gas-phase dissociative electron attachment e⁻ + ZnEt(OMe) → ZnEt⁻ + OCH3
functional: CCSD(T)//ωB97X-D3(BJ)
remark: not checked against measurements
Eth (thermochemical, 0 K): 3.01 eV

ionizing collision of an electron with a free WOS2 molecule producing WOS + S⁺ + 2e
functional: PBE0-D3(BJ)//ωB97X-D3(BJ)
remark: not checked against measurements; a ground state's spin is unsure
Eth (thermochemical, 0 K): 15.10 eV

gas-phase dissociative electron attachment e⁻ + NiH(acac) → Ni(acac) + H⁻, acac: acetylacetonato
functional: B2GP-PLYP-D3(BJ)//ωB97X-D3(BJ)
remark: not checked against measurements
Eth (thermochemical, 0 K): 1.28 eV

gas-phase dissociative ionization e⁻ + SeHEt → SeH + C2H5⁺ + 2 e⁻
functional: B2GP-PLYP-D3(BJ)//ωB97X-D3(BJ)
remark: not checked against measurements
Eth (thermochemical, 0 K): 10.64 eV

the gas-phase dissociative ionization e⁻ + NbCl3 → NbCl2⁺ + Cl + 2 e⁻
functional: r²SCAN-D4//ωB97X-D3(BJ)
remark: not checked against measurements
Eth (thermochemical, 0 K): 12.39 eV

the gas-phase dissociative electron attachment e⁻ + SiCl3(NH2) → SiCl2(NH2)⁻ + Cl
functional: ωB97M-V//ωB97X-D3(BJ)
remark: not checked against measurements
Eth (thermochemical, 0 K): 2.49 eV

gas-phase dissociative ionization e⁻ + GeCl3(acac) → GeCl3 + acac⁺ (rearranged) + 2 e⁻, acac: acetylacetonato
functional: r²SCAN-D4//ωB97X-D3(BJ)
remark: not checked against measurements
Eth (thermochemical, 0 K): 11.27 eV

dissociative attachment of a free electron to SiHClI2 (gas phase, products SiHClI⁻ and I)
functional: B2GP-PLYP-D3(BJ)//ωB97X-D3(BJ)
remark: not checked against measurements
Eth (thermochemical, 0 K): 0.53 eV

the gas-phase dissociative electron attachment e⁻ + CoOBr2 → CoOBr⁻ + Br
functional: r²SCAN-D4//ωB97X-D3(BJ)
remark: not checked against measurements
Eth (thermochemical, 0 K): -0.66 eV

the gas-phase dissociative ionization e⁻ + BBr3(SMe2) → BBr2(SMe2) + Br⁺ + 2 e⁻
functional: PBE0-D3(BJ)//ωB97X-D3(BJ)
remark: not checked against measurements
Eth (thermochemical, 0 K): 15.60 eV

reaction B(OH)(g) + e⁻ → B⁺(g) + OH(g) + 2e⁻
functional: CCSD(T)//ωB97X-D3(BJ)
remark: not checked against measurements
Eth (thermochemical, 0 K): 14.91 eV

the gas-phase dissociative ionization e⁻ + SiH(vinyl) → Si(vinyl) + H⁺ + 2 e⁻
functional: CCSD(T)//ωB97X-D3(BJ)
remark: not checked against measurements
Eth (thermochemical, 0 K): 16.84 eV

the gas-phase dissociative ionization e⁻ + SnMe2Cl2 → SnMe2Cl + Cl⁺ + 2 e⁻
functional: PBE0-D3(BJ)//ωB97X-D3(BJ)
remark: not checked against measurements
Eth (thermochemical, 0 K): 16.98 eV

ionizing collision of an electron with a free TaCl4Br molecule producing TaCl4 + Br⁺ + 2e
functional: B2GP-PLYP-D3(BJ)//ωB97X-D3(BJ)
remark: not checked against measurements
Eth (thermochemical, 0 K): 14.78 eV

gas-phase dissociative electron attachment e⁻ + SbEtCl2 → SbEtCl⁻ + Cl
functional: PBE0-D3(BJ)//ωB97X-D3(BJ)
remark: not checked against measurements
Eth (thermochemical, 0 K): 2.11 eV

the gas-phase dissociative electron attachment e⁻ + Ir(OMe) → Ir⁻ + OCH3
functional: PBE0-D3(BJ)//ωB97X-D3(BJ)
remark: not checked against measurements
Eth (thermochemical, 0 K): 1.26 eV